We ran DFT (r2SCAN) on a (100) film of Au8Ag3 (about 13 Å thick ({510} on the underlying cubic axes)) and found that its density of states N(E) averaged over approximately E_F ± 0.2 eV is 0.263 states/eV per atom.
When the (110) surface plane of Ti4Ru5Ge (space group No. 123) (8.6 Å film) is calculated with rev-vdW-DF2 (remark: doubtful), the density of states N(E) averaged over approximately E_F ± 0.2 eV is 0.587 states/eV per atom.
When ZrPd5Zn4 (space group P4/mmm) is calculated with BEEF-vdW, the density of states N(E) averaged over approximately E_F ± 0.2 eV is 0.463 states/eV per atom.
When the (110) surface plane of Co3CuAl2 (space group No. 99) (7.9 Å film) is calculated with DFT (PBEsol), the density of states N(E) averaged over approximately E_F ± 0.2 eV is 1.032 states/eV per atom, the spin polarization P close to the Fermi level is -48.35 % and the highest spin magnetic moment among all atomic sites is 1.395 μ_B.
We ran HISS on the (001) surface of CaRuGa2 (space group Pnma) (8.8 Å film) and found that its density of states N(E) averaged over approximately E_F ± 0.2 eV is 0.425 states/eV per atom.
When the (10-11) surface of Sc3Zr2N4 (space group R-3m) (11.0 Å film) is calculated with hybrid DFT (HSE06), the density of states N(E) averaged over approximately E_F ± 0.2 eV is 0.358 states/eV per atom.
We ran hybrid DFT (HSE06) on the (101) surface plane of Fe5PtPd4 (space group No. 123) (10.6 Å film) (remark: doubtful: the run may have ended in a false, metastable or unconverged electronic or spin state) and found that its density of states N(E) averaged over approximately E_F ± 0.2 eV is 0.311 states/eV per atom, its spin polarization P close to the Fermi level is -32.46 % and its highest spin magnetic moment among all atomic sites is 3.655 μ_B.
We ran DFT (r2SCAN) on the (101) surface plane of Fe4Al3 (space group No. 139) (8.7 Å film) and found that its density of states N(E) averaged over approximately E_F ± 0.2 eV is 0.535 states/eV per atom, its spin polarization P close to the Fermi level is -35.03 % and its highest spin magnetic moment among all atomic sites is 3.011 μ_B.
When inverse Heusler Mn2CoSb is calculated with vdW-DF-cx, the density of states N(E) averaged over approximately E_F ± 0.2 eV is 0.808 states/eV per atom, the average Fermi velocity is 1.291 10⁵ m/s, the spin polarization P close to the Fermi level is 96.27 % and the highest spin magnetic moment among all atomic sites is 2.909 μ_B.
When the (100) surface plane of LaNiCuSi2 (space group No. 129) (8.2 Å film) is calculated with DFT (r2SCAN), the density of states N(E) averaged over approximately E_F ± 0.2 eV is 0.585 states/eV per atom.
When VPtB (space group No. 63) is calculated with SOGGA, the density of states N(E) averaged over approximately E_F ± 0.2 eV is 0.584 states/eV per atom.
We ran DFT (PBEsol) on a (100) film of ScNiC2 (about 8 Å thick, with Fe for the outermost Ni) and found that its density of states N(E) averaged over approximately E_F ± 0.2 eV is 0.477 states/eV per atom, its spin polarization P close to the Fermi level is -6.81 % and its highest spin magnetic moment among all atomic sites is 1.536 μ_B.
We ran r2SCAN+SOC on the (100) surface plane of SrRuSn3 (space group No. 107) (7.2 Å film) and found that its density of states N(E) averaged over approximately E_F ± 0.2 eV is 0.731 states/eV per atom.
We ran DFT (r2SCAN) on W5As4 (space group No. 87) and found that its density of states N(E) averaged over approximately E_F ± 0.2 eV is 0.367 states/eV per atom.
We ran DFT (LDA) on the (10-10) surface plane of LaAu2AgAl2 (space group No. 164) (11.5 Å film) and found that its density of states N(E) averaged over approximately E_F ± 0.2 eV is 0.597 states/eV per atom.
We ran hybrid DFT (HSE06) on the (311) surface plane of L12 Pt3Sn (6.0 Å film) and found that its density of states N(E) averaged over approximately E_F ± 0.2 eV is 0.454 states/eV per atom.
We ran hybrid DFT (HSE06) on the (101) surface plane of Zr4PdAg (space group No. 123) (12.6 Å film) and found that its density of states N(E) averaged over approximately E_F ± 0.2 eV is 0.628 states/eV per atom.
We ran DFT (PBEsol) on Ta2NbW5 (space group I4/mmm) and found that its density of states N(E) averaged over approximately E_F ± 0.2 eV is 0.433 states/eV per atom, its isotropic shear modulus μ (Hill approximation) is 117.9 GPa, its VRH-averaged elastic modulus E is 309.7 GPa, its C11 is 425.9 GPa, its C12 is 214.7 GPa and its C13 is 189.2 GPa.
When the (100) surface of AgCuSb (space group I4/mmm) (8.3 Å film) is calculated with DFT (r2SCAN), the density of states N(E) averaged over approximately E_F ± 0.2 eV is 0.358 states/eV per atom.
When NiAs-type TiSe (space group No. 194) is calculated with r2SCAN+SOC, the density of states N(E) averaged over approximately E_F ± 0.2 eV is 0.646 states/eV per atom and the average Fermi velocity is 2.460 10⁵ m/s.
When Y3NiGa3Sn2 (space group No. 189) is calculated with SOGGA, the density of states N(E) averaged over approximately E_F ± 0.2 eV is 0.483 states/eV per atom.
When the (10-10) surface plane of Co2Pd (space group No. 189) (15.5 Å film) is calculated with optPBE-vdW, the density of states N(E) averaged over approximately E_F ± 0.2 eV is 1.047 states/eV per atom, the spin polarization P close to the Fermi level is -72.13 % and the highest spin magnetic moment among all atomic sites is 1.931 μ_B.
When the (001) surface of YCu4P2 (space group P42/mnm) (5.6 Å film) is calculated with HISS, the density of states N(E) averaged over approximately E_F ± 0.2 eV is 0.249 states/eV per atom.
We ran r2SCAN+rVV10 on the (010) surface plane of HfCoSi (space group No. 62) (9.5 Å film) and found that its density of states N(E) averaged over approximately E_F ± 0.2 eV is 0.732 states/eV per atom.
When the (001) surface plane of Pt2GaSi (space group No. 11) (12.5 Å film) is calculated with DFT (r2SCAN), the density of states N(E) averaged over approximately E_F ± 0.2 eV is 0.300 states/eV per atom.
When the (010) surface plane of TiNb2Mo6 (space group No. 2) (13.3 Å film) is calculated with DFT (r2SCAN), the density of states N(E) averaged over approximately E_F ± 0.2 eV is 0.780 states/eV per atom.
When the (001) surface plane of CrIr4 (space group No. 87) (5.7 Å film) is calculated with DFT (PBEsol), the density of states N(E) averaged over approximately E_F ± 0.2 eV is 1.227 states/eV per atom, the spin polarization P close to the Fermi level is 10.65 % and the highest spin magnetic moment among all atomic sites is 2.442 μ_B.
We ran DFT (r2SCAN) on the (001) surface of CrB4 (space group Pnnm) (8.5 Å film) and found that its density of states N(E) averaged over approximately E_F ± 0.2 eV is 0.207 states/eV per atom, its spin polarization P close to the Fermi level is -23.77 % and its highest spin magnetic moment among all atomic sites is 1.082 μ_B.
When TiPdNiAl (space group No. 216) is calculated with DFT (r2SCAN), the density of states N(E) averaged over approximately E_F ± 0.2 eV is 0.811 states/eV per atom and the average Fermi velocity is 3.295 10⁵ m/s.
We ran DFT (PBEsol) on the (100) surface of BaIr2In5 (space group Immm) (8.7 Å film) and found that its density of states N(E) averaged over approximately E_F ± 0.2 eV is 0.611 states/eV per atom.
We ran DFT (LDA) on the (10-10) surface plane of Fe2Co3Ga (space group No. 164) (10.3 Å film) and found that its density of states N(E) averaged over approximately E_F ± 0.2 eV is 0.702 states/eV per atom, its spin polarization P close to the Fermi level is -40.62 % and its highest spin magnetic moment among all atomic sites is 2.916 μ_B.
We ran DFT (PBEsol) on the (001) surface plane of Al (space group No. 213) (10.4 Å film) and found that its density of states N(E) averaged over approximately E_F ± 0.2 eV is 0.415 states/eV per atom.